Q: What does r2SCAN on HSE06 geometries give for Ga on Al's site next to interstitial N in wurtzite AlN (P63mc) (charge +1, spin 1, about Cs symmetry, nucleus: Al with 4 N at 1.84 to 1.88 Å, 2.62 Å from the atom with the most spin, mean of 2 alike) (remark: the isotropic part lacks core polarization)?
A: The a_iso(²⁷Al) is 23.8 MHz and the ²⁷Al anisotropic hyperfine constant b (A∥ = a + 2b) is 4.34 MHz.

Task: estimate the transition-state theory on HSE06-D3(BJ)//r2SCAN+rVV10 result for the reaction Cl* + H* → HCl(g) (recombinative desorption) at two bonded surface atoms (In-Cl and As-H) on InAs (110) surface, otherwise clean (1.57 nm² cell) (remark: r2SCAN+rVV10 missed its lab check on barriers).
Answer: lg(k/s⁻¹) at 400 °C 3.7, lg(k/s⁻¹) at 550 °C 5.4 and lg(k/s⁻¹) at 700 °C 6.6

Q: What does RPBE on rescaled rev-vdW-DF2 geometries give for substitutional Sb at the Ni site 5.0 Å below the Ni/Si-terminated NiSi(010) surface (axes b < a < c) (remark: the same calculation in rev-vdW-DF2 missed its lab check on pure metals)?
A: The substitution energy of Sb for Ni (Sb referenced to gas-phase SbH3 minus 3/2 H2, Ni to ferromagnetic bulk Ni) is 3.38 eV.

Task: estimate the DFT (LDA) result for Mg-substituted m-phase Hf0.75Zr0.25O2 (P21/c) with a Mg cation fraction of 3.12% and a compensating O-vacancy fraction of 1.56% (stress-free, one quasi-random Hf23Zr8MgO63 cell).
Answer: ⟨ε^S⟩, static relative permittivity 17.5, lowest principal static dielectric constant at constant strain 14.7, intermediate principal static dielectric constant at constant strain 18.2 and largest principal low-frequency dielectric constant, clamped (fixed strain) 19.7

Task: estimate the DFT (r2SCAN) result for Al at the Ir(111)/N-terminated wurtzite AlN(000-1) coincidence interface (one solute atom per 0.77 nm², matched at 4:3 surface cells, rotated by 30°, AlN strained by 1% and 1%) (remark: not checked against measurements; an idealized interface, with no sites tried inside the AlN).
Answer: solute segregation energy to the lowest-energy site from a substitutional site in bulk Ir (negative if bound) -0.70 eV

Task: estimate the hybrid DFT (HSE06) result for Al on Si's site next to La on Hf's site in HfSiO4 (I41/amd) (charge -1, spin 1/2, about C1 symmetry, nucleus: La with 8 O at 2.30 to 2.48 Å, part of the defect, 4.8 Å from the atom with the most spin).
Answer: Voronoi spin population of the atom 0.006 electrons, s-projected spin magnetization within the atom's PAW sphere 0.001 electrons, p-orbital spin population in the atom's PAW sphere 0.005 electrons, atomic d spin population ρ_d (PAW sphere) 0.001 electrons and f-orbital spin population in the atom's PAW sphere 0.001 electrons

Q: What does HSE06 on r2SCAN geometries give for an O atom (bonded to 1 In and 2 Ga; to 1 In and 3 Ga without the defect; 3.62 Å from the defect) at an O vacancy (charge 0; the missing O was bonded to 2 In and 1 Ga; nearest metals Ga at 1.4 Å, In at 2.1 Å, In at 2.5 Å, Ga at 2.9 Å and Ga at 3.3 Å) in In-Ga-O in the amorphous phase (In:Ga at. ratio 1:2) (remark: such values missed their lab check; a learned potential made the glass)?
A: The ¹⁷O QCC (C_Q) is 5.85 MHz.

Q: What does r2SCAN on HSE06 geometries give for the (Sc(Si)–Si(C)) defect complex in 4H-SiC (P6_3mc) (4H polytype, charge 0, spin 1/2, on the quasi-cubic site of C and the quasi-cubic site of Si, about C3v symmetry, nucleus: Si with 3 Si at 2.17 to 2.18 Å and 1 Sc at 2.53 Å, part of the defect and with the most spin)?
A: The Voronoi spin population of the atom is 0.462 electrons.

Task: estimate the ωB97X-D3(BJ) result for the transition state of the gas-phase oxidative addition Ru(PhEt) + H2S → RuH(PhEt)(SH) (singlet path; PhEt: ethylbenzene) (remark: spin-contaminated).
Answer: magnitude of ν_imag 522 1/cm, total Hirshfeld charge of the reactant 1 fragment -0.07 e and absolute value of the total spin population summed over the first reactant's atoms 0.03

Task: estimate the harmonic transition-state theory on r2SCAN+rVV10//rev-vdW-DF2 result for the reaction Ru(dmbd)(CO)2* → Ru(dmbd)(CO)* + CO* on Ru(10-15) (dmbd: 2,3-dimethylbutadiene) (remark: the same calculation in rev-vdW-DF2 missed its lab check on barriers; the path may not begin at the reactant's pose; no saddle, as the path falls straight to the products).
Answer: log10 of the backward rate constant in site⁻¹ s⁻¹ at 300 °C and unit coverages 11.9

Q: What does DFT-PBEsol give for the band of the bend of CH bonded to two C and Ru (mixed with the C-C stretch of CH bonded to two C and Ru; the 4th highest in wavenumber of 7 such; one mode per cell) at the reacting site after the step RuCp2 → C10H9Ru* + H* (RuCp2 dissociates at a C-H bond of a ring) on Ir(111), with a quarter layer of O in fcc hollows (2×2) (1.0 nm² cell) (remark: such values missed their lab check in r2SCAN+rVV10; the product may have lower forms)?
A: The harmonic frequency ω is 1161 1/cm.

Q: What does r2SCAN ΔSCF give for an O atom (neighbours Zn at 2.01 Å (which has 4 O), Zn at 2.05 Å (4 O), Zn at 2.06 Å (4 O), In at 2.18 Å (5 O)) in In-Zn-O in the amorphous phase (In:Zn at. ratio 1:3) (defect-free, quenched sample 5) (remark: not checked against measurements; a learned potential made the glass)?
A: The core-electron binding energy shift ΔCEBE of O 1s from the O mean in the defect-free film is 0.12 eV.